DFT results

With RPBE on rescaled rev-vdW-DF2 geometries, we obtain for Cu-doped Ti(0001) (one substitutional dopant, site 4.5 Å below the surface) (remark: the same calculation in rev-vdW-DF2 missed its lab check on pure metals; magnetic, but relaxed without spin) an E_f(Cu_Ti) with respect to solid Cu and Ti of 0.09 eV.

With r2SCAN+rVV10, we obtain for a substrate-free cubic CeO₂ film (Fm-3m fluorite phase, (100) orientation, 6 cation layers) (1 HCl adsorbed on each surface per 29 Å² cell) (remark: not checked against measurements) an average bond length in cation layer 1 from the surface (averaged over both surfaces) of 2.322 Å, an average bond length in cation layer 2 from the surface (averaged over both surfaces) of 2.346 Å and an average bond length in cation layer 3 from the surface (averaged over both surfaces) of 2.349 Å.

Calculations on an oxygen self-interstitial complexed with gallium at the aluminum position in alpha-Al₂O₃ (R-3c) (charge -1, spin 1/2, about C1 symmetry, nucleus: Al with 6 O at 1.84 to 2.04 Å, 2.73 Å from the atom with the most spin) with DD-PBE0 on HSE06 geometries (remark: this charge is never the stable one) yield a ²⁷Al quadrupolar coupling constant of -7.47 MHz and a spin-up minus spin-down electron count in the atom's Voronoi cell of -0.006 electrons.

Calculations on Mn on Ge's site in rutile GeO2 (P42/mnm) with HSE06 (remark: less sure for a partly filled d or f shell; the host's gap may be too narrow; this method missed its lab check) yield an acceptor ionization energy (0/-) of 2.48 eV and a trap depth Ec − Et (0/-) of 1.30 eV.

Calculations on the reaction Si-CH3 + H2S → Si-SH + CH4 of one molecule with one Si-CH3 bond in organosilicate glass (SiCOH) with one methyl group to three Si (modelled as Si30C10O55H30) (at one 1.83 Å bond picked as typical, with the attacked Si bonded to 3 O and 1 C, and the leaving C to 3 H and 1 Si at angles of 110°, 111° and 112° to the bond) with r2SCAN+rVV10 (remark: barely checked against measurements; the glass is a bond-switching model; probably about 0.2 eV too low, to judge by coupled cluster on molecules) yield an energy of the activated complex relative to the free gas and the bare glass of 2.30 eV and a reaction barrier measured from the molecule's most stable state beside the bond of 2.72 eV.

With r2SCAN on HSE06 geometries, we obtain for a nitrogen vacancy complexed with yttrium at the aluminum position in aluminum nitride (AlN) (charge -2, spin 1/2, about Cs symmetry, nucleus: N with 4 Al at 1.88 to 1.90 Å, 6.43 Å from the atom with the most spin, mean of 2 alike) a CQ(¹⁴N) of -0.14 MHz and a spin-up minus spin-down electron count in the atom's Voronoi cell of 0.004 electrons.

With r2SCAN, we obtain for an O atom (bonded to 3 Ga; 3.17 Å from the defect) at an O vacancy (charge 0; the missing O was bonded to 3 Ga; nearest metals Ga at 1.5 Å, Ga at 1.6 Å, Ga at 2.6 Å, In at 3.1 Å and Ga at 3.4 Å) in amorphous ternary oxide containing indium and gallium in a mole ratio of 1 to 2 (remark: not checked against measurements; a learned potential made the glass; with the core hole its sign may differ) an O 1s BE shift (initial state only) vs. mean O BE of the defect-free film of -0.19 eV and an O 1s binding energy shift in the initial-state approximation, relative to the same atom without the defect of -0.37 eV.

With HSE06 on r2SCAN geometries, we obtain for a Ga atom (bonded to 4 O; 3.46 Å from the defect) at interstitial H (charge -1; as H on metal; nearest metals In at 1.9 Å, In at 2.0 Å, Ga at 3.0 Å, Ga at 3.2 Å and In at 3.4 Å) in a-InGaZnO (In:Ga:Zn = 2:3:1) (remark: such values missed their lab check; a learned potential made the glass; the structure isn't a minimum in HSE06; usually not the lowest form at this charge) a ⁷¹Ga quadrupole coupling constant (C_Q) of 16.8 MHz.

Calculations on the aqueous oxidation of the Si-H bond of SiH(OH)2-H by HO2⁻ (3 further explicit waters, etchant at 1 mol/L, multistep oxidation) with LC-ωPBE-D3(BJ)/SMD//B3LYP-D4 (remark: this method missed its lab check) yield a free energy of activation ΔG_act (25 °C, max. rise from reactants or any prior minimum) of 86.8 kJ/mol and a log10 of the per-bond transition state theory rate in s⁻¹ at 25 °C in 1 M etchant of -2.4.

Calculations on Ga at an Ti site in a-Ti₃₅Al₁₅N₅₀ (mean of the per-site values) with RPBE on r2SCAN geometries (remark: not checked against measurements; a learned potential made the glass; some hops don't start from their lowest state; only 1 site gave a value; sites were chosen for an easy hop of the host's atom) yield a binding energy with an adjacent titanium vacancy, positive when binding is favorable of 0.11 eV and a Q − Q_self for the vacancy hop, with Ti as the self-diffusing atom (barrier difference less binding) of -0.43 eV.

With r2SCAN, we obtain for an O atom (bonded to 1 In and 2 Ga; to 1 In, 2 Ga and 1 Zn without the defect; 3.29 Å from the defect) at an O vacancy with one H 2.3 Å away (charge +1; as H on metal; the missing O was bonded to 1 In, 1 Ga and 1 Zn; the metals nearest to the vacant site are In at 2.1 Å, Zn at 2.4 Å, Ga at 3.3 Å, In at 3.5 Å and Zn at 3.7 Å) in amorphous InGaZnO4 of low density (5.24 g/cm³) (remark: not checked against measurements; a learned potential made the glass; includes a lasting rearrangement of the glass; without the cell's charged background, about 0.2 eV higher per unit of positive charge; with the core hole its sign may differ) an O 1s BE shift (initial state only) vs. mean O BE of the defect-free film of -0.11 eV and an O 1s binding energy shift in the initial-state approximation, relative to the same atom without the defect of -0.14 eV.

With r2SCAN, we obtain for Cu_Mo substitution at the coincidence-site-lattice interface between tetragonal MoSi₂(110) and bcc Ta(110) (1.06 nm² of interface per solute atom, supercell with 3:7 surface cells, rotation angle 24.7°, in-plane strains in Ta of 1.4% and -3.1%) (remark: not checked against measurements; an idealized interface, with no sites tried inside the Ta) an impurity segregation energy at the most favourable site with respect to a substitutional lattice site in bulk MoSi₂ (negative = exothermic) of -1.73 eV.

With HSE06, we obtain for C on Ge's site next to N on Ge's site in diamond-cubic Ge (Fd-3m) (at the measured lattice, charge -2, spin 1/2, about C1 symmetry, nucleus: Ge with 3 Ge at 2.49 to 2.53 Å, with the most spin) (remark: probably depends on the cell's size; the isotropic part lacks core polarization) a ⁷³Ge isotropic HF parameter a of -207 MHz and a b(⁷³Ge) (hyperfine tensor with A∥ = a + 2b) of -8.31 MHz.

Calculations on Mo substituting for Si at the coherent interface of C54 TiSi2(001) with O-terminated α-quartz SiO2(0001) (one solute atom per 0.59 nm², matched at 1:1 surface cells, rotated by 0.1°, SiO2 strained by -2.9% and -3.4%, with a the shortest axis and c the longest) with PBEsol (remark: the same calculation in r2SCAN missed its lab check; an idealized interface, with no sites tried inside the SiO2; the conductor would break within itself first; the fracture surfaces are metastable; the bare oxygen-rich face may have a lower form) yield a solute-induced change in the work of separation per solute atom in the Rice-Wang model, solute on the TiSi₂ side after fracture (negative = embrittling) of -0.04 eV.

With HSE06 ΔSCF on r2SCAN geometries, we obtain for zinc at the copper position complexed with sodium at the copper position in cuprite Cu₂O (charge -1, atom: O with 3 Cu at 1.84 to 1.91 Å, 1 Zn at 2.05 Å and 1 Na at 2.48 Å, 2.1 Å from the defect) (remark: such values missed their lab check) a binding-energy shift of the O 1s photoemission peak from its position in the defect-free material of -1.17 eV.

Calculations on a cobalt interstitial defect in B-Ta₂O₅ (optimal growth conditions for doping, Co at 0 eV on a chemical-potential scale where the pure element is 0) with r2SCAN with HSE06 band edges (remark: a lower state may be missing; not checked against measurements) yield a defect formation energy of the +4 charge state for EF at the valence band edge of -8.64 eV, a defect formation energy of the +3 charge state for EF at the valence band edge of -7.75 eV, a defect formation energy of the +2 charge state for EF at the valence band edge of -5.56 eV, a defect formation energy of the +1 charge state for EF at the valence band edge of -2.37 eV and a midgap formation energy of -0.82 eV.

With HSE06 on r2SCAN geometries, we obtain for an O atom (bonded to 1 In, 1 Ga and 1 Zn; to 2 In, 1 Ga and 1 Zn without the defect; 3.31 Å from the defect) at an O vacancy holding one H (charge -1; as H on metal; the missing O was bonded to 4 In; nearest metals In at 1.8 Å, In at 2.1 Å, In at 2.5 Å, In at 2.5 Å and Ga at 3.4 Å) in a-InGaZnO (In:Ga:Zn = 4:1:1) (remark: such values missed their lab check; a learned potential made the glass; it may ionize in a larger cell; metals trap two of the electrons, and in HSE06 such forms are almost never as stable as charge +1) a ¹⁷O quadrupole coupling C_Q (eQV_zz/h) of 5.24 MHz.

With r2SCAN, we obtain for a neutral aluminum vacancy in Nb-Al compound NbAl₃ (I4/mmm) (remark: not checked against measurements) an E_f (bulk Al reference) of 2.42 eV.

Calculations on the band of the Si-Cl stretch of Cl bonded to Si (mixed with the symmetric Ru-Si stretch of Si bonded to Cl and three Ru; one mode per cell) at the reacting site before the step SiH2Cl* → SiH2* + Cl* (earlier: SiH2Cl2 dissociates at its bond to Cl) on clean Ru(0001) (lateral cell size 1.0 nm²) with PBEsol (remark: two H had left the Si atom beforehand, which the equation doesn't show) yield a mean bond distance of the stretching bonds of 2.045 Å.

With optB88-vdW//rev-vdW-DF2, we obtain for SiH2I2 adsorbed on Co/Si-terminated CoSi(100) precovered with 3.4 CH2CHCH2 per nm² (1.17 nm² cell) (remark: the same calculation in rev-vdW-DF2 missed its lab check on clean surfaces; the layer rearranges into a higher form than its reference, and a lower one may exist; it may split as it lands; an adsorbate has partly split; an adsorbed state may be short-lived) a ΔE_ads relative to the clean surface (positive = weaker adsorption) of 0.96 eV.

With HSE06 on r2SCAN geometries, we obtain for a Zn atom (bonded to 4 O; 2.12 Å from the defect) at an O vacancy (charge +2; the missing O was bonded to 4 Zn; nearest metals Zn at 1.9 Å, Zn at 1.9 Å, Zn at 2.1 Å, Zn at 2.3 Å and Zn at 3.4 Å) in amorphous In-Zn oxide (In:Zn = 1:5) (remark: such values missed their lab check; a learned potential made the glass; includes a lasting rearrangement of the glass) a C_Q(⁶⁷Zn) of -17.7 MHz.

With r2SCAN, we obtain for tin substituting for gallium together with added hydrogen near the amorphous Al₂O₃/amorphous InGaZnO₄ interface (2.5 Å from interface 2 on the amorphous InGaZnO₄ side) (remark: one site in one model; this method missed its lab check) an oxygen-hydrogen bond length, charge state +2 of 0.970 Å, a harmonic ν(O-H) at charge state +2 of 3666 cm^-1, an anharmonic O-H stretch wavenumber, charge state +2 of 3474 cm^-1, a harmonic O-D stretch wavenumber at charge state +2 of 2669 cm^-1 and a ν_anh(O-D), charge +2 of 2566 cm^-1.

Calculations on the etch reaction CoCl2(s) + Hdmae(g) → CoCl(dmae)(g) + HCl(g) (dmae = 2-dimethylaminoethoxide) of CoCl₂ (bulk) (R-3m) with r2SCAN+rVV10 (remark: its electronic state is in doubt) yield an overall reaction energy per atom removed of 2.17 eV.

Calculations on P21/c monoclinic HfO₂ in which N occupies 3.12% and F occupies 3.12% of the anion sites (unstrained Hf₃₂O₆₀N₂F₂ supercell) with LDA (remark: not checked against measurements) yield an energy above the polar orthorhombic phase (Pca2_1) of -56.8 meV per formula unit.